Computed values

According to LAK with a full core hole on r2SCAN geometries, a hydroxyl's O at interstitial H (charge +1) in amorphous oxide with a metal composition of In:Ga:Zn = 1:3:2 (remark: such values missed their lab check; a learned potential made the glass; some sites include a lasting rearrangement of the glass) has a centroid of the O K-edge absorption (over 528 to 548 eV, with 1 eV broadening, calibrated to ZnO's measured peak, lowest of 35 sites) of 538.88 eV, a centroid of the O K-edge absorption (over 528 to 548 eV, with 1 eV broadening, calibrated to ZnO's measured peak, highest of 35 sites) of 540.06 eV, a scatter (1σ) of the centroid of the O K-edge absorption (over 35 sites) of 0.30 eV, a centroid of the O K-edge absorption (over 528 to 548 eV, with 1 eV broadening, calibrated to ZnO's measured peak, mean over the 3 sites where it's bonded to 2 Ga) of 539.60 eV, a centroid of the O K-edge absorption (over 528 to 548 eV, with 1 eV broadening, calibrated to ZnO's measured peak, mean over the 5 sites where it's bonded to 1 Ga and 1 Zn) of 539.39 eV and a centroid of the O K-edge absorption (over 528 to 548 eV, with 1 eV broadening, calibrated to ZnO's measured peak, mean over the 3 sites where it's bonded to 1 Ga and 2 Zn) of 539.68 eV.